Calculated properties

According to DD-PBE0 on HSE06 geometries, the point defect Taᵢ in α-aluminium oxide (space group R3̄c) (charge +1, spin 1, about S6 symmetry, nucleus: O with 4 Al at 1.82 to 1.98 Å, 4.48 Å from the atom with the most spin, mean of 6 alike) has an isotropic ¹⁷O hyperfine coupling a of -0.50 MHz, an axial ¹⁷O hyperfine coupling b (A∥ = a + 2b) of -0.16 MHz, a quadrupole coupling eQVzz/h of ¹⁷O of 2.20 MHz and a net spin on the atom (in its Voronoi cell) of 0.001 electrons. According to HSE06+D3(BJ)//r2SCAN+rVV10, W_2 cluster on monolayer WS₂ (lowest-energy structure found, unreacted with the surface) (remark: the same calculation in r2SCAN+rVV10 missed its lab check; the intact adatom is only metastable; rests on an intact structure that is metastable against reacting with the surface) has a binding energy per atom against isolated adatoms (positive if bound) of 1.37 eV and an energy to detach one atom as an isolated adatom of 2.75 eV. According to r2SCAN+rVV10 on r2SCAN geometries, a single interstitial Rh atom in a-ZnSnO₃ (averaged over cells with only the lowest-energy site of each counted) (remark: not checked against measurements; a learned potential made the glass; charge or spin leaves the guest in some cells; a charge between them is left out, as it didn't stay on the guest; inside a band) has a transition level above valence band (+3/-1) of 1.40 eV. At the ωB97X-D3(BJ) level, the metathesis reaction ScHCl₂ + BH₃ → ScH₂Cl + BH₂Cl in the gas phase shows a Sc-Cl distance (reacting bond in the first reactant) of 2.28 Å, a Sc-Cl Mayer bond order (reacting bond in the first reactant) of 1.05, a Hirshfeld charge on the Sc in the first reactant of 0.71 e, a B-H distance (reacting bond in the second reactant) of 1.20 Å, a B-H Mayer bond order (reacting bond in the second reactant) of 0.98 and a Hirshfeld charge on the B in the second reactant of 0.18 e. According to DD-r2SCAN, a Naᵢ-Pt(Si) pair in elemental silicon (minimum-energy configuration at every charge state) (remark: the spin is unsure) has a relaxation volume (charge -1, Fermi level at the valence band top) of 12.3 Å³, a relaxation volume (charge -1, Fermi level at the conduction band bottom) of 15.0 Å³, a slope of the formation energy with tensile biaxial strain in the (001) plane (charge -1, Fermi level at the valence band top, minimum over orientations) of -260 meV/%, a slope of the formation energy with tensile biaxial strain in the (001) plane (charge -1, Fermi level at the valence band top, maximum over orientations) of -15 meV/%, a slope of the formation energy with tensile strain under uniaxial stress along [110] (charge -1, Fermi level at the valence band top, minimum over orientations) of -127 meV/% and a slope of the formation energy with tensile strain under uniaxial stress along [110] (charge -1, Fermi level at the valence band top, maximum over orientations) of -7 meV/%. At the r2SCAN on r2SCAN+rVV10 geometries level, a C atom (in C4H8O; bonded to H, O and C, and to C of the surface) of reacted butanal (turned into C5H11O (with CH3 from the slab, on Si)) on amorphous SiO₂ terminated with 2.1 OSiMe3 and 2.1 OH per nm² (adsorbed at a surface density of 0.69 × 10¹⁴ per cm²) (remark: one small patch, and a learned potential made the glass; the surface is metastable, as it has a lower form; other products may be lower) shows a Bader charge of C (ground state) of 0.54 e, a Bader charge of C (with the core hole, counting its charge) of -0.56 e and an adsorbate's gain of Bader electrons with the core hole (which overstates the charge transfer) of 0.65. At the HISS level, the (V_O + F) complex near the SiO₂/Si₀.₇₅Ge₀.₂₅(001) interface with Si₀.₇₅Ge₀.₂₅ coherently strained to Si (z = 5.6 Å into amorphous SiO₂, with z = 0 at interface 1) (remark: one site in one model; not checked against measurements) shows a passivation reaction energy (negative if exothermic) exchanging atoms with F2 molecules (Fermi level at mid-gap of Si0.75Ge0.25) of -4.35 eV and a passivation reaction energy (negative if exothermic) from HF, releasing 1/2 H2 (Fermi level at mid-gap of Si0.75Ge0.25) of -1.31 eV. At the DFT-PBEsol level, a single Ir adatom at a B step (with a triangular microfacet) of Hf(0001) (remark: the same calculation in r2SCAN+rVV10 missed its lab check on metal adatoms; one such structure, met by chance) shows an adsorption energy from the free atom, once it has entered or rearranged the surface of -10.104 eV. At the DFT-r2SCAN level, the point defect Znᵢ in elemental tantalum (space group Im3̄m) shows a Bader charge of Zn of -0.98 e, a magnetic moment of Zn of 0 μB, a relaxation volume of 20.8 Å³ and a shortest Zn-Ta distance of 2.33 Å. According to HSE06 on r2SCAN geometries, a Zn atom (bonded to 4 O; to 5 O without the defect; 2.52 Å from the defect) at interstitial H (charge -1; as a hydroxyl; nearest metals Zn at 2.0 Å, Zn at 2.3 Å, Zn at 2.5 Å, Zn at 2.5 Å and Zn at 2.8 Å) in amorphous In-Zn mixed oxide with a molar In-to-Zn ratio of 1:5 (remark: such values missed their lab check; a learned potential made the glass; it may ionize in a larger cell; metals trap two of the electrons, and in HSE06 such forms are almost never as stable as charge +1) has a quadrupole coupling C_Q of ⁶⁷Zn of 23.4 MHz. According to optB88-vdW//rev-vdW-DF2, the reaction 1/3 [CuI]3(g) + BH3(g) → Cu(s) + BH2I(g) + 1/2 H2(g) (remark: this method missed its lab check, putting depositions too far uphill) has an electronic reaction energy of -0.53 eV, a reaction free energy with each gas at 1 bar (200 °C) of -0.59 eV, a reaction free energy with each gas at 1 bar (300 °C) of -0.60 eV and a reaction free energy with each gas at 1 bar (400 °C) of -0.61 eV. At the BEEF-vdW on rev-vdW-DF2 geometries level, an ordered monolayer of the sulfonic acid C8H18O3S (R-SO3H → RSO3* + H*, R = octyl, H* on a surface anion) on bare (101̄0) surface of GaN (molecules packed at 4.06 per nm², 2 to a cell) (remark: this kind of calculation missed its lab check; such changes were mostly too negative) shows a change in work function on coating (the step in the vacuum level, with no band bending) of -0.34 eV. According to r2SCAN on HSE06 geometries, the point defect Cd(Ge) in rutile germanium oxide (charge 0, spin 1, about D2h symmetry, nucleus: O with 3 Ge at 1.88 to 1.89 Å, 4.36 Å from the atom with the most spin, mean of 2 alike) has a quadrupole coupling eQVzz/h of ¹⁷O of 7.98 MHz and a net spin on the atom (in its Voronoi cell) of 0.041 electrons. According to DD-RSH-CAM, the point defect Br(O) in rhombohedral barium titanium oxide (remark: a further charge may be stable; this method missed its lab check) has a highest stable charge of 1 e and a lowest stable charge of 0.00 e. According to r2SCAN+rVV10, adsorbed BF₃ on hydroxylated bixbyite-type In₂O₃(111), 3.4 bridging OH/nm² (molecularly adsorbed at 0.56 per nm²) has a net Bader charge on the adsorbate of -0.07 e and a vacuum level shift on adsorption of 0.56 eV. According to r2SCAN+rVV10, a suspended 12-cation-layer-thick TiO₂ membrane cut parallel to the (110) plane of anatase (I41/amd) (H₂O uptake: 3 per 25 Å² per face) (remark: not checked against measurements; some molecules are loosely bound and turn easily; sensitive to the arrangement of H) has a change from the bulk in the spacing between cation layers 1 and 2 (counted from the face with the higher vacuum level) of -1.3 %, a change from the bulk in the spacing between cation layers 2 and 3 (counted from the face with the higher vacuum level) of 1.1 %, a change from the bulk in the spacing between cation layers 3 and 4 (counted from the face with the higher vacuum level) of -0.5 %, a change from the bulk in the spacing between cation layers 4 and 5 (counted from the face with the higher vacuum level) of 0.4 %, a change from the bulk in the spacing between cation layers 5 and 6 (counted from the face with the higher vacuum level) of -0.6 % and a change from the bulk in the spacing between cation layers 6 and 7 (counted from the face with the higher vacuum level) of 0.6 %. At the DFT-r2SCAN level, an O atom (neighbours Ga at 1.86 Å (which has 5 O), Ga at 1.89 Å (5 O), In at 2.11 Å (6 O)) in amorphous In-Ga mixed oxide with a molar In-to-Ga ratio of 1:5 (quenched, defect-free, sample ID 4) (remark: not checked against measurements; a learned potential made the glass) shows an initial-state O 1s binding-energy shift (relative to its element's mean in the defect-free film) of -0.46 eV. At the r2SCAN+rVV10 level, the reaction Nb-O + HCl → Nb-Cl + H-O of one molecule with one Nb-O bond in amorphous Nb2O5 (at one 1.9 Å bond picked as typical, with the attacked Nb bonded to 6 O, and the leaving O to 3 Nb at angles of 106° and 131° to the bond, in the product) (remark: a learned potential made the glass; other bonds change too; the molecule falls apart with no barrier; the attacked bond doesn't fully break) shows a Bader charge of the attacked Nb of 2.73 e, a Bader charge of the leaving O of -1.30 e, a Bader charge of the molecule's Cl of -0.61 e and a Bader charge of the transferred H of 0.64 e. At the RPBE on r2SCAN+rVV10 geometries level, (0001)-oriented wurtzite Al₀.₆₇Sc₀.₃₃N between short-circuited titanium-terminated TiN(111) electrodes (8 cation planes thick, ordered alloy with zigzag chains of the rarer cation, rock-salt TiN strained to fit the film, abrupt single-domain model, with 1/3 N removed and 1/3 O added for each outermost cation at its top interface, polarized away from the top interface) (remark: not checked against measurements; the electrode is strained by up to 5.6%) shows an out-of-plane electric field in the film (negative if it opposes the polarization) of 7.5 MV/cm. At the DFT-r2SCAN level, an O atom (bonded to 2 In and 2 Zn; 3.67 Å from the defect) at interstitial H (charge -1; as H on metal; nearest metals Zn at 1.7 Å, Zn at 1.9 Å, In at 2.3 Å, Zn at 2.5 Å and Zn at 3.1 Å) in In-Ga-Zn oxide (amorphous, 5:1:6 metal atomic ratio) (remark: not checked against measurements; a learned potential made the glass; usually not the lowest form at this charge; includes a lasting rearrangement of the glass; without the cell's charged background, about 0.2 eV higher per unit of positive charge; with the core hole its sign may differ) shows an initial-state O 1s binding-energy shift (relative to its element's mean in the defect-free film) of 0.07 eV and an initial-state O 1s binding-energy shift (relative to the same atom without the defect) of -0.01 eV. At the DD-r2SCAN level, a Nb(Sn)-Al(Sn) pair in rutile tin(IV) oxide (minimum-energy configuration at every charge state) (remark: the supercell may bias an open shell's anisotropy; not checked against measurements) shows a slope of the formation energy with tensile biaxial strain in the (001) plane (charge +1, Fermi level at the valence band top) of 92 meV/% and a slope of the formation energy with tensile strain under uniaxial stress along [100] (charge +1, Fermi level at the valence band top) of 18 meV/%. According to DFT-r2SCAN, an In atom (bonded to 5 O; to 6 O without the defect; 2.57 Å from the defect) at an O vacancy holding one H (charge -1; as H on metal; the missing O was bonded to 2 In and 2 Ga; nearest metals Ga at 1.8 Å, In at 2.3 Å, In at 2.6 Å, Ga at 3.4 Å and Ga at 3.5 Å) in amorphous In-Ga mixed oxide with a molar In-to-Ga ratio of 3:1 (remark: not checked against measurements; a learned potential made the glass; the structure isn't a minimum in HSE06; it may ionize in a larger cell; metals trap two of the electrons, and in HSE06 such forms are almost never as stable as charge +1; includes a lasting rearrangement of the glass; without the cell's charged background, about 0.2 eV higher per unit of positive charge; with the core hole its sign may differ) has an initial-state In 1s binding-energy shift (relative to its element's mean in the defect-free film) of 0.22 eV and an initial-state In 1s binding-energy shift (relative to the same atom without the defect) of 0.30 eV. According to transition-state theory on rev-vdW-DF2//r2SCAN+rVV10, the reaction AsH2C(CH3)3(g) + Cl* → AsHC(CH3)3* + HCl(g) (exchange with a surface group; the molecule's H atom bonds to the surface group's Cl atom, and the rest of the molecule stays on the surface) at a surface In atom on otherwise clean 2×4-reconstructed InP(001) with mixed (heteronuclear) dimers (H adsorbed on a neighboring P atom, simulation cell of 2.77 nm²) (remark: not checked against measurements; a higher saddle may lie on the way; the barrier may be largely the molecule's release from another site; the products lie above the transition state) has a log10 of the rate constant of crossing the barrier in s⁻¹ (from the adsorbed state, 400 °C) of 1.3, a log10 of the rate constant of crossing the barrier in s⁻¹ (from the adsorbed state, 550 °C) of 3.3 and a log10 of the rate constant of crossing the barrier in s⁻¹ (from the adsorbed state, 700 °C) of 4.7. According to LAK on r2SCAN geometries, an O atom (bonded to 2 In and 2 Zn; to 3 In and 1 Zn without the defect; 3.90 Å from the defect) at interstitial H (charge +1; as a hydroxyl; nearest metals Zn at 2.2 Å, Zn at 2.4 Å, Zn at 2.4 Å, Zn at 2.5 Å and Zn at 3.2 Å) in amorphous In-Ga-Zn oxide (In:Ga:Zn = 2:1:3) (remark: such values missed their lab check; a learned potential made the glass; includes a lasting rearrangement of the glass) has a quadrupole coupling C_Q of ¹⁷O of 1.27 MHz.